First-principles data

Q: What does hybrid DFT (HSE06) give for Si on Y's site next to a vacancy of O in cubic Y2O3 in Ia-3 (charge +2, spin 1/2, on the Y site with 6 O at a mean 2.28 Å, about C1 symmetry, nucleus: Y with 5 O at 2.19 to 2.46 Å, with the most spin) (remark: hardly checked against measurements for such a metal; the orbital term is left out, and may be large; the isotropic part lacks core polarization)?
A: The ⁸⁹Y HFC principal value (smallest in magnitude) is -77.1 MHz, the intermediate-magnitude principal component of A(⁸⁹Y) is -78.9 MHz and the largest-magnitude principal value of the ⁸⁹Y hyperfine tensor is -96.1 MHz.